cotunnite-type stannous chloride (100) surface (Pnma, orthorhombic) by r2SCAN+rVV10 → surface energy 0.26 J/m2
Mn5O16Sc3Ti4 (001) surface (P2/m, monoclinic) by r2SCAN meta-GGA → surface energy 1.21 J/m2